Calculated properties

crystal  system  method  remark  ¹³C Fermi contact term a [MHz]  ¹³C anisotropic hyperfine parameter b (A∥ = a + 2b) [MHz]  site spin magnetisation (Voronoi-cell integration) [electrons]
4H-SiC  Fe in an interstitial position, 4H polytype, charge +1, spin 3/2, about C3v symmetry, nucleus: C with 4 Si at 1.86 to 2.01 Å and 1 Fe at 2.09 Å, 2.09 Å from the atom with the most spin, mean of 3 alike  DD-PBE0 on HSE06 geometries  -  4.68  1.40  0.044
cubic diamond (C)  vacancy, charge -2, spin 1, about C3v symmetry, nucleus: C with 4 C at 1.53 to 1.55 Å, 2.44 Å from the atom with the most spin, mean of 3 alike  PBEsol on HSE06 geometries  not a gapped ground state in this method  12.3  1.58  0.025